r2SCAN+rVV10 gives the Fr-Sr-Pt-Bi compound Fr5Sr3PtBi3 (space group Pmn2_1) (remark: with spin-orbit coupling) an energy relative to competing phases of 96 meV atom⁻¹.

HSE gives Pb2MnSi2O7Br (space group P4bm) a modulus of elasticity (HSE06) of 112 GPa, a shear modulus μ of 44.5 GPa, a HSE06 bulk modulus of 75 GPa and a ν_poly of 0.252.

r²SCAN predicts that the (100) surface of copper vanadium oxide (CuV8O20) (space group P2/m) (remark: perhaps lowered by a distortion) has a surface energy per unit area of 0.23 J/m².

r²SCAN gives AgInS2 (space group Pnma) a formation energy of -0.53 eV per atom.

r²SCAN predicts that Be3SiB2 (space group P31) has a density of 2.48 g cm⁻³ and an E_coh of 4.78 eV per atom.

the learned potential PET-OMATPES, at its own relaxed structure and not DFT's gives strontium nickel carbide (Sr4Ni3C5) (space group C2/m) a MLIP-relaxed volume of 17.70 Å³/atom, a ML-potential energy of formation for structures optimised with the same potential of -0.179 eV per atom and a formation energy with respect to competing phases, with relaxations and energies from the same ML interatomic potential of -29 meV atom⁻¹.

HSE gives α-Fe2O3 (space group R-3c) a calculated lowest direct bandgap of 3.44 eV and a density of 5.28 g cm⁻³. Experimentally, Fe2O3 (R-3c) has a smallest direct gap of 2.58 eV (corundum, photoelectrochemical spectral response) and a density of 5.25 g/cm³ (hematite).

r²SCAN predicts that Ba2GeO3 (space group P21/c) has a density of 5.83 g cm⁻³, an energy relative to competing phases of 41 meV atom⁻¹ and an E_coh of 5.23 eV per atom.

r2SCAN+rVV10 gives Rb12GaGe4VS18 (space group Cm) a bulk elastic modulus of 20 GPa.

r2SCAN+U gives calcium manganese aluminum oxide (CaMnAl2O6) (space group P2_1/c) a density of 4.16 g cm⁻³ and an energy relative to competing phases of 16 meV atom⁻¹.

r²SCAN gives the (210) surface of Ge3N4 (space group P-43m) a surface energy per unit area of 1.78 J/m².

GGA-PBEsol gives the (01-14) surface of Fe-Pd-Cu-Al compound Fe2Pd3CuAl6 (space group P-3m1) a surface energy per unit area of 1.69 J/m².

r2SCANh predicts that 8H-CSi has a magnetic moment of 0.00 Bohr magnetons per atom.

r²SCAN gives C2N7NbTa2Zr6 (space group R3m) an atomic volume of 11.7 Å³/atom.

r²SCAN predicts that PbYF7 (space group P21) has a density of 5.10 g cm⁻³, an energy relative to competing phases of 5 meV atom⁻¹ and an E_coh of 4.60 eV per atom.

r²SCAN predicts that FeScAlVN4 (space group Pc) has a magnetic moment of 0.15 Bohr magnetons per atom.

r²SCAN predicts that FeGa2Rh3TiZn (space group Pmm2) has a bulk elastic modulus of 189 GPa.

r2SCAN+rVV10 gives Sb2Te4V (space group R-3m) (remark: the magnetic order is undecided) a maximum atomic magnetic moment μ_max of 2.67 μB, a magnetization of 0.17 T and an energy change from FM to the most stable non-FM ordering of 0.1 meV per magnetic atom.

r²SCAN gives WRe2CN (space group R3m) an atomic volume of 11.0 Å³/atom.

r²SCAN gives GeN2Zn2 (space group C2/m) a formation energy of -0.20 eV per atom.

HSE gives scandium chromium oxide (Sc2Cr3O12) (space group P-3) a calculated energy band gap of 0.00 eV.

r²SCAN predicts that rhodium telluride (Rh3Te8) (space group P2_12_12) has a density of 7.79 g cm⁻³, an energy relative to competing phases of 17 meV atom⁻¹, an E_coh of 3.51 eV per atom and a total DOS at the Fermi energy of 0.43 per eV per atom.

r2SCAN+rVV10 predicts that aluminum molybdenum selenide (Al2MoSe4) (space group P-1) has a formation energy of -0.80 eV per atom.

r2SCAN+rVV10 gives scandium vanadium tungsten oxide (ScVWO7) (space group P2_1/c) a calculated energy band gap of 2.80 eV.